DFT results

a-In–Ga–Zn–O with cation ratio In:Ga:Zn = 3:2:1, Ga atom (bonded to 4 O at 1.82 to 1.89 Å) (the higher in coupling of 2 such), sample 5, generated by quenching, no defect introduced
functional: r2SCAN meta-GGA
remark: such values missed their lab check; a learned potential made the glass; the sign means little, as η is near 1
⁷¹Ga QCC (C_Q): -10.6 MHz
quadrupolar asymmetry: 1

Ga-Zn-O in the amorphous phase (Ga:Zn at. ratio 2:1), Ga atom (bonded to 4 O at 1.83 to 1.95 Å), sample 8, generated by quenching, no defect introduced
functional: HSE06 on r2SCAN geometries
remark: such values missed their lab check; a learned potential made the glass
⁷¹Ga QCC (C_Q): 26.7 MHz

Ga-Zn-O in the amorphous phase (Ga:Zn at. ratio 5:1), Ga atom (bonded to 5 O; to 6 O without the defect; 2.15 Å from the defect) at an O vacancy (charge +2; the missing O was bonded to 3 Ga; nearest metals Ga at 2.2 Å, Ga at 2.4 Å, Ga at 2.5 Å, Ga at 2.5 Å and Ga at 2.8 Å)
functional: LAK on r2SCAN geometries
remark: such values missed their lab check; a learned potential made the glass; includes a lasting rearrangement of the glass
⁷¹Ga QCC (C_Q): -12.5 MHz

a-In–Ga–Zn–O with cation ratio In:Ga:Zn = 1:3:2, Ga atom (bonded to 4 O; to 5 O without the defect; 3.29 Å from the defect) at an O vacancy (charge 0; the missing O was bonded to 2 In, 1 Ga and 1 Zn; nearest metals In at 1.8 Å, Zn at 1.9 Å, In at 2.3 Å, Zn at 3.2 Å and Ga at 3.2 Å)
functional: LAK on r2SCAN geometries
remark: such values missed their lab check; a learned potential made the glass; includes a lasting rearrangement of the glass
⁷¹Ga QCC (C_Q): 13.4 MHz

a-Ga2O3, Ga atom (bonded to 4 O; to 5 O without the defect; 2.38 Å from the defect) at an O vacancy (charge +2; the missing O was bonded to 3 Ga; nearest metals Ga at 1.9 Å, Ga at 2.4 Å, Ga at 2.7 Å, Ga at 3.0 Å and Ga at 3.2 Å)
functional: HSE06 on r2SCAN geometries
remark: such values missed their lab check; a learned potential made the glass
⁷¹Ga QCC (C_Q): -14.4 MHz

amorphous In-Ga oxide (In:Ga = 1:2), Ga atom (bonded to 4 O; 3.01 Å from the defect) at interstitial H (charge -1; as H on metal; nearest metals Ga at 1.5 Å, Ga at 2.5 Å, Ga at 3.0 Å, Ga at 3.1 Å and Ga at 3.3 Å)
functional: HSE06 on r2SCAN geometries
remark: such values missed their lab check; a learned potential made the glass; usually not the lowest form at this charge; the sign means little, as η is near 1
⁷¹Ga QCC (C_Q): 21.2 MHz

amorphous Ga-Zn oxide (Ga:Zn = 1:2), Ga atom (bonded to 4 O; 3.73 Å from the defect) at an O vacancy holding two H (charge +2; as one H on metal and a hydroxyl; the missing O was bonded to 1 Ga and 3 Zn; nearest metals Zn at 1.7 Å, Zn at 2.0 Å, Zn at 2.9 Å, Ga at 3.0 Å and Zn at 3.1 Å)
functional: HSE06 on r2SCAN geometries
remark: such values missed their lab check; a learned potential made the glass; includes a lasting rearrangement of the glass
⁷¹Ga QCC (C_Q): -14.4 MHz

amorphous In-Ga-Zn oxide (In:Ga:Zn = 1:4:1), Ga atom (bonded to 4 O; 3.81 Å from the defect) at an O vacancy holding one H (charge -1; as H on metal; the missing O was bonded to 1 In and 2 Ga; nearest metals Ga at 1.8 Å, Ga at 2.0 Å, In at 2.5 Å, Zn at 3.3 Å and Ga at 3.4 Å)
functional: HSE06 on r2SCAN geometries
remark: such values missed their lab check; a learned potential made the glass; it may ionize in a larger cell; metals trap two of the electrons, and in HSE06 such forms are almost never as stable as charge +1
⁷¹Ga QCC (C_Q): 13.4 MHz

a-In–Ga–Zn–O with cation ratio In:Ga:Zn = 2:3:1, Ga atom (with a share of the trapped electrons; neighbours O at 1.84, 1.90 and 1.91 Å; nearest metal Ga at 2.43 Å; 4.59 Å from the defect) at an O vacancy holding one H (charge -1; as H on metal; the missing O was bonded to 2 In and 1 Ga; nearest metals In at 1.6 Å, Ga at 2.4 Å, In at 2.4 Å, Ga at 2.8 Å and Zn at 3.1 Å)
functional: LAK on r2SCAN geometries
remark: such values missed their lab check; a learned potential made the glass; metals trap two of the electrons, and in HSE06 such forms are almost never as stable as charge +1
⁷¹Ga QCC (C_Q): -30.4 MHz
quadrupolar asymmetry: 0.22

In-Ga-O in the amorphous phase (In:Ga at. ratio 1:5), Ga atom (bonded to 4 O at 1.82 to 1.95 Å), sample 8, generated by quenching, no defect introduced
functional: HSE06 on r2SCAN geometries
remark: such values missed their lab check; a learned potential made the glass; the sign means little, as η is near 1
⁷¹Ga QCC (C_Q): 23.3 MHz

a-In–Ga–Zn–O with cation ratio In:Ga:Zn = 1:1:2, Ga atom (bonded to 4 O; 3.27 Å from the defect) at an O vacancy holding two H (charge +2; as one H on metal and a hydroxyl; the missing O was bonded to 2 In and 2 Zn; nearest metals Zn at 1.9 Å, In at 2.2 Å, In at 2.5 Å, Zn at 2.6 Å and Ga at 3.3 Å)
functional: r2SCAN meta-GGA
remark: such values missed their lab check; a learned potential made the glass
⁷¹Ga QCC (C_Q): 14.7 MHz
quadrupolar asymmetry: 0.49

In-Ga-O in the amorphous phase (In:Ga at. ratio 2:1), Ga atom (bonded to 5 O; 3.49 Å from the defect) at an O vacancy holding one H (charge +1; as H on metal; the missing O was bonded to 2 In and 1 Ga; nearest metals Ga at 1.9 Å, In at 2.3 Å, In at 2.6 Å, In at 3.2 Å and In at 3.4 Å)
functional: r2SCAN meta-GGA
remark: such values missed their lab check; a learned potential made the glass
⁷¹Ga QCC (C_Q): -9.7 MHz
quadrupolar asymmetry: 0.62